the reaction SiHCl3* → SiHCl2* + Cl* on Si-terminated TaSi2(10-12) precovered with 7.9 CH3 per nm², 1.53 nm² cell; RPBE//rev-vdW-DF2 (remark: the surface itself rearranges; the layer rearranges into a higher form than its reference, and a lower one may exist; an adsorbed state may be short-lived; the layer has a lower arrangement that the search missed; the barrier may be too high, as the path starts above the reactants' lowest state; the barrier may be too low, as DFT didn't follow the whole path); reverse reaction barrier with respect to separately adsorbed products 1.07 eV
short-circuited W(110)/ZrO2(001)/W(110) capacitor with a polar Pca2_1 film, 8 cation planes thick, bcc W strained to fit the film, abrupt single-domain model, polarization counted from cubic fluorite, with 1/2 O added for each outermost cation at its top interface; PBEsol on r2SCAN+rVV10 geometries (remark: not checked against measurements); difference in average electron barrier height of the two interfaces (polarization up minus down) -0.28 eV; energy difference between polarization states (up minus down) -0.06 J/m²
ordered Hf0.5Zr0.5O2 (P-1, No. 2), Re substitutional on Hf (ReHf), chemically ordered alloy; r2SCAN with HSE06 band edges (remark: spin-orbit coupling matters here, and is left out; less sure for a partly filled d or f shell; the host's gap may be too narrow); trap level Et − Ev (+3/+2) 1.40 eV; trap depth Ec − Et (+3/+2) 3.98 eV; trap level Et − Ev (+2/+1) 1.92 eV; trap depth Ec − Et (+2/+1) 3.46 eV; trap level Et − Ev (+1/0) 2.98 eV; trap depth Ec − Et (+1/0) 2.40 eV
tetragonal SrTiO3 (I4/mcm), Re on Ti's site, charge +2, spin 1/2, about C1 symmetry, nucleus: Ti with 6 O at 1.89 to 2.01 Å, 3.95 Å from the atom with the most spin; PBEsol on HSE06 geometries (remark: not checked against measurements; some of the distortion may be the host's own); e²qQ/h of ⁴⁷Ti 9.40 MHz
gaseous aluminium monochloride (AlCl), Cl atom (bonded to Al), isolated gas-phase molecule; CCSD(T) with a fixed core hole on r2SCAN+rVV10 geometries (remark: its lab check passed, but lacked some of these elements); Cl 2p3/2 BE shift (reference: Cl attached to H in HCl vapor) -1.95 eV
indium gallium oxide (amorphous, 1 In per 1 Ga), Ga atom (bonded to 5 O; 3.71 Å from the defect) at an O vacancy (charge +2; the missing O was bonded to 1 In and 2 Ga; nearest metals Ga at 1.9 Å, Ga at 2.1 Å, In at 2.4 Å, In at 3.4 Å and In at 3.6 Å); HSE06 on r2SCAN geometries (remark: such values missed their lab check; a learned potential made the glass); ⁷¹Ga quadrupole coupling constant (C_Q) -16.8 MHz
OH-terminated SiO2(101) (α-cristobalite, single silanols, 4.9 OH nm⁻²), etch step (*O)SiF3 + H2O(g) + H2O(g) → *OH + H2O(g) + SiF3(OH)(g) (H2O breaking the last Si-O back bond, with a second H2O as the proton's relay; once the site has reacted with 2 HF), in-plane cell area of 1.63 nm²; RPBE//r2SCAN+rVV10 (remark: r2SCAN+rVV10 missed its lab check on barriers; a higher saddle may lie on the way; the saddle covers only a later part of the step); ΔE‡ relative to the adsorbed reactants 1.24 eV; ΔETS vs. isolated reactants 0.85 eV; ΔE_overall (maximum of later-state minus earlier-state energy, incl. desorption) 1.24 eV
a free-standing (111) film of 10 cation layers cut from polar orthorhombic (Pca21) HfO2, polar axis c, with 1 × (F⁻ added on the positive face and O replaced by F on the negative face) per 45 Å² cell; r2SCAN+rVV10 (remark: not checked against measurements); polar displacement at the film center normalized to the bulk value (along the bulk polar direction) 103 %; magnitude of the cation off-centring relative to the anions, parallel to the surface, at the centre of the film 0.234 Å; polar cation shift u⊥ w.r.t. anions (film center, toward the + face) 0.180 Å
clean Rh(111) surface, C atom (bonded to 3 H and C; one of 3 alike) of intact adsorbed tBuNH2, surface concentration Γ = 1.01 nm⁻²; RPBE ΔSCF on r2SCAN+rVV10 geometries (remark: its lab check passed, but had no case like this); C 1s core-level binding energy relative to EF (calibrated against one experimental peak) 284.57 eV
H-terminated Si(100)-(2×1) with one H per dimer atom, reaction Si-H* + Si(NMe2)4 → Si-Si(NMe2)3* + HNMe2 (ligand exchange on a hydrogen-ended surface), simulation cell of area 1.18 nm²; r2SCAN+rVV10; shift in the cell's dipole toward the vacuum after the step and purge of any gaseous product, referenced to the pre-step surface 0.37 e Å
amorphous Ga-Zn oxide (Ga:Zn = 1:2), O atom (bonded to 1 Ga and 2 Zn; 3.57 Å from the defect) at an O vacancy holding two H (charge +2; as one H on metal and a hydroxyl; the missing O was bonded to 1 Ga and 3 Zn; nearest metals Ga at 1.7 Å, Zn at 2.3 Å, Zn at 2.8 Å, Zn at 3.0 Å and Zn at 3.4 Å); DFT-r2SCAN (remark: not checked against measurements; a learned potential made the glass; without the cell's charged background, about 0.2 eV higher per unit of positive charge; with the core hole its sign may differ); O 1s binding energy shift in the initial-state approximation, relative to the O mean in the pristine film -0.15 eV; initial-state oxygen 1s core-electron binding energy minus that of the same atom without the defect 0.31 eV
gaseous Mg(EtCp)(OH), name: (ethylcyclopentadienyl)(hydroxo)magnesium; ωB97M-V//ωB97X-D3(BJ); energy of the relaxed cation relative to the cation at the neutral geometry -0.35 eV
substitutional Cl on the O site in amorphous In-Zn-O (In:Zn = 1:1); DD-PBE0 (remark: a learned potential made the glass; not checked against measurements; a lower hop is often missed; one hop doesn't show how mobile it is); standard deviation across sites of the lowest single-hop activation energy of Cl, charge +1 0.51 eV
hexagonal GaN, Mg substitutional on Ga paired with a P substitutional on N (MgGa–PN), charge 0, spin 1/2, about C3v symmetry, nucleus: Mg with 3 N at 1.99 Å and 1 P at 2.49 Å, part of the defect, 2.49 Å from the atom with the most spin; DD-PBE0 on HSE06 geometries; ²⁵Mg nuclear quadrupole coupling constant 22.6 MHz; Voronoi spin population of the atom 0.052 electrons
clean Ta(110) surface, surface Ta atom (bonded to 10 Ta, and to Mo and 2 Cl of the adsorbate; level with the adsorbate-free surface's top heavy atom; one of 2 alike) beside intact adsorbed MoCl5, surface concentration Γ = 0.81 nm⁻²; r2SCAN+rVV10 (remark: at best metastable, as a reacted form is lower); shortest Ta–Ta bond length 2.75 Å; maximum bond distance r_max(Ta–Ta) 3.54 Å; interatomic distance of the Ta-Mo bond (substrate to adsorbate) 2.62 Å; interatomic distance of the Ta-Cl bond (substrate to adsorbate) 2.73 Å
α-quartz GeO2 (P3121), Li on Ge's site; DFT-HSE06 (remark: a charge may not be stable); full width at half maximum of the emission band at 300 K for electron capture at charge 0 0.76 eV
(Si, C)-codoped rock-salt Al0.75Sc0.25N with 2.08% of the cations replaced by Si and 2.08% of the anions by C, fully relaxed Al35Sc12SiCN47 supercell, one special quasi-random structure; r2SCAN+rVV10; effective coordination number around N 5.8; mean bond length around N 2.073 Å; effective coordination number around C 5.6; mean bond length around C 2.066 Å
monoclinic ZrO2 (P2_1/c, No. 14), Ru substitutional on Zr (RuZr), charge +2, spin 1, about C1 symmetry, nucleus: Zr with 7 O at 2.04 to 2.27 Å, 3.45 Å from the atom with the most spin; DFT-HSE06 (remark: hardly checked against measurements for such a metal; the ground state is unsure; the isotropic part is numerically unsure by about 3 MHz; the isotropic part lacks core polarization); ⁹¹Zr principal hyperfine coupling constant of smallest magnitude -3.81 MHz; intermediate-magnitude principal value of the ⁹¹Zr hyperfine tensor -4.15 MHz; zirconium-91 principal hyperfine coupling (largest in magnitude) -7.16 MHz
indium gallium oxide (amorphous, 2 In per 1 Ga), O atom (bonded to 1 In and 2 Ga; 2.52 Å from the defect) at an O vacancy with one H 2.6 Å away (charge -1; as H on metal; the missing O was bonded to 3 In and 1 Ga; the metals nearest to the vacant site are In at 1.7 Å, Ga at 2.2 Å, In at 2.2 Å, Ga at 2.5 Å and Ga at 3.5 Å); DFT-r2SCAN (remark: not checked against measurements; a learned potential made the glass; metals trap two of the electrons, and in HSE06 such forms are almost never as stable as charge +1; without the cell's charged background, about 0.2 eV higher per unit of positive charge; with the core hole its sign may differ); O 1s binding energy shift in the initial-state approximation, relative to the O mean in the pristine film 0.67 eV; initial-state oxygen 1s core-electron binding energy minus that of the same atom without the defect 0.12 eV
an O vacancy holding one H in amorphous In-W oxide (In:W = 14:1), mean over sites, Fermi level at the conduction band minimum, against ½O2 and ½H2; HISS (remark: a learned potential made the glass; not checked against measurements; single trapped electrons weren't searched, and may be lower in hybrids; some of its traps are shallow in r2SCAN, and may ionise in a larger cell; at some sites another trap is over 1 eV lower); energy required to form the defect in charge state -1 4.94 eV
β-Si3N4(0001) slab terminated by 6.0 NH2 and 6.0 NH per square nanometer of surface, O atom (in C2CoNO3; bonded to C; one of 2 alike) of the adsorbed product of the step Co(CO)3(NO) → Co(CO)2(NO)* + CO, surface concentration Γ = 0.67 nm⁻²; r2SCAN on r2SCAN+rVV10 geometries (remark: the product may have lower forms; less sure, as electrons probably drifted into a level that the hole pulls down); Bader charge of O with the core hole (hole charge included) -0.69 e; Bader electron gain ΔN of the adsorbate in response to core ionization (overestimates the transferred charge) 0.17
HfO2:Ce (Pca2₁, Ce on 12.5% of cation sites), in-plane lattice fixed to the polar phase's (111) plane at -2% biaxial strain, most stable orientation of this phase, one Hf28Ce4O64 special quasirandom structure; r2SCAN+rVV10 (remark: not checked against measurements); shortest pseudocubic lattice parameter 5.051 Å; bpc (apc ≤ bpc ≤ cpc) 5.076 Å; longest edge of the pseudocubic cell 5.222 Å
Si2H6(ads) → SiH3SiH2(ads) + H(ads) on Ru(10-15) at an O precoverage of 8.9 nm⁻², A = 1.35 nm²; rev-vdW-DF2 (remark: not checked against measurements; it may split as it lands; the layer rearranges into a higher form than its reference, and a lower one may exist; an adsorbate has partly split; an adsorbed state may be short-lived; the search may have missed a lower arrangement of the layer); energy change of the surface reaction, each species adsorbed on its own -1.23 eV
reaction CoCp(CO)2* → CoCp(CO)* + CO* on Co/Si-terminated CoSi(100) precovered with 6.4 Cl per nm², A = 1.56 nm²; harmonic transition-state theory on rev-vdW-DF2 (remark: this method missed its lab check on clean surfaces' barriers; the barrier may be too high, as the path starts above the reactants' lowest state; any barrier to entering the layer is left out; may be too fast, as any rise to the separated fragments isn't counted); common logarithm of the reaction probability per surface collision from the gas phase at 300 °C, layer blocking not included -3.6